Calculated properties

Formula	Space group	Case	Method	Remark	Result
a shorted capacitor of polar (Pca21) Hf0.5Zr0.5O2 (001) between Si-ended CoSi2(001) electrodes	-	8 cation planes thick, ordered alloy, fluorite-type CoSi2 strained to fit the film, abrupt single-domain model, polarization counted from cubic fluorite, with 1/2 O removed for each outermost cation at its top interface, polarized away from the top interface	PBEsol with a finer k-mesh on r2SCAN+rVV10 geometries	the same calculation in HSE06 missed its lab check; the electrode is strained by up to 5.1%	electron injection barrier at the electrode from which the polarization points away 1.49 eV; Schottky barrier for electrons ΦBn (P toward the contact) 1.38 eV; hole Schottky barrier height with polarization pointing away from the interface 2.55 eV; Schottky barrier for holes ΦBp (P toward the contact) 2.65 eV
sapphire (Al2O3)	-	lanthanum-copper pair (La_Al–Cu_i), charge +3, spin 1, about C1 symmetry, nucleus: O with 4 Al at 1.90 to 2.13 Å and 1 Cu at 1.92 Å, 1.92 Å from the atom with the most spin	r2SCAN on HSE06 geometries	the sign means little, as η is near 1	e²qQ/h for ¹⁷O -3.39 MHz
monoclinic HfO2	-	rhodium on the hafnium site, charge +1, spin 1, about C1 symmetry, nucleus: O with 1 Rh at 1.84 Å and 2 Hf at 2.31 to 2.33 Å, 1.84 Å from the atom with the most spin	r2SCAN on HSE06 geometries	the sign means little, as η is near 1	e²qQ/h for ¹⁷O 3.25 MHz
the reaction Hf(NH)F2* → HfF2* + NH* on Hf/N-terminated HfN(100)	-	-	r2SCAN+rVV10//rev-vdW-DF2	the same calculation in rev-vdW-DF2 missed its lab check	activation energy from the adsorbed reactant 2.04 eV
clean Si(100)-p(2×2) buckled-dimer surface after addition of 13.5 Br atoms per nm²	-	recoil ejection of Si2Br5 from the surface, Si2Br5 recoiling as a unit along the outward normal, bound to the surface by 1 Si–Si bond, its Si initially 3.48 Å below the uppermost atom, 1.18 nm² supercell at 0 K	r2SCAN	-	length of its Si-Si bond to the surface (before the kick) 2.46 Å; Si-Si bond length within the group (before the kick) 2.40 Å; group-internal mean Si–Br bond length, pre-kick 2.22 angstrom; Σq_Bader of the group before the kick -0.02 e
O vacancy plus F close to the interface between amorphous Al2O3 and β-phase Ga2O3(-201)	-	at a depth of 5.0 Å in amorphous Al2O3 from interface 1	r2SCAN	one site in one model; a lower structure may be missing; not checked against measurements	binding energy (positive if bound) relative to a free F atom (Fermi level at the VBM of β-Ga2O3) 3.22 eV; binding energy (positive if bound) relative to a free F atom (Fermi level at mid-gap of β-Ga2O3) 4.73 eV; binding energy (positive if bound) relative to a free F atom (Fermi level at the CBM of β-Ga2O3) 6.24 eV
migration of the cyclic ligand from Ti(cyclo[CCHCHCHCH])* onto the Si/Ti-terminated Ti5Si3(0001) surface, leaving a bare Ti adatom	-	-	optB88-vdW//rev-vdW-DF2	this method puts whole depositions too far uphill; the program warned about an electronic state	reaction energy with each species adsorbed separately 0.36 eV
Cu	Fm-3m	Mn-Cl pair (Mn on Cu's site and Cl on Cu's site), 108-site supercell, 2.45 Å apart, on lattice sites 2.53 Å apart, sharing 4 host neighbours	r2SCAN	-	magnetic moment on the Mn atom 3.95 μB; magnetic moment on the Cl atom 0.02 μB
Al(CH3CH(CH2)CH3)3 adsorbed on Al/Sc-terminated Al3Sc(111) precovered with 6.9 Cl per nm²	-	2.03 nm² of surface per periodic cell	r2SCAN+rVV10//rev-vdW-DF2	the same calculation in rev-vdW-DF2 missed its lab check on clean surfaces; it binds differently on the clean surface	shift in adsorption energy vs. the clean surface (positive if weaker) 0.71 eV
the reactant complex of the gas-phase ligand exchange WH2Cp2 + Al(C2H5)3 → WH(C2H5)Cp2 + AlH(C2H5)2	-	singlet	PBE0-D3(BJ)//ωB97X-D3(BJ)	not checked against measurements	relative enthalpy ΔH at 298 K (isolated reactants taken as zero) -83.1 kJ/mol
PtSSe (Se/Pt/S, bottom to top) atop monolayer PtS2, AbC CaB stacking	-	stacking listed bottom to top, anions in uppercase, layers strained to a common in-plane lattice constant	rev-vdW-DF2	not checked against measurements	potential step (top vacuum minus bottom vacuum) -610.1 mV
β-Si3N4(0001) slab capped with 6.0 NH2/nm² and 6.0 NH/nm²	-	etch step (*N)SiF3 + Cl2(g) → *NCl + SiClF3(g) (Cl2 breaking the last Si-N back bond; once the site has reacted with 2 HF; the site also has a dative bond), computational cell spanning 1.50 nm² in the surface plane	r2SCAN+rVV10	other bonds change too; the reference surface relaxed to a lower form	theoretical thin-slab band gap including surface states after the reaction step and removal of any gaseous product 3.00 eV